When 2H-LiTaS2 (ion: Li, by: vacancy, directions: 1) is calculated with a learned potential (on structures that it relaxed and DFT didn't), the Em(V_Li) along the lowest-barrier path (MLIP) is 0.69 eV.
When LiCoAsO4 (C2, no. 5) (ion: Li, by: vacancy, directions: 1) is calculated with a learned potential (on structures that it relaxed and DFT didn't), the Em(V_Li) along the lowest-barrier path (MLIP) is 0.62 eV.
When wurtz-kesterite Li2ZnGeSe4 (ion: Li, by: vacancy, directions: 1) is calculated with a learned potential (on structures that it relaxed and DFT didn't), the Em(V_Li) along the lowest-barrier path (MLIP) is 0.47 eV.
When anticotunnite Li2S (ion: Li, by: vacancy, directions: 1) is calculated with a learned potential (on structures that it relaxed and DFT didn't), the Em(V_Li) along the lowest-barrier path (MLIP) is 0.18 eV.
We ran a learned potential (on structures that it relaxed and DFT didn't) on LiCoP3O9 (P1, no. 1) (ion: Li, by: vacancy, directions: 1) and found that its Em(V_Li) along the lowest-barrier path (MLIP) is 1.53 eV.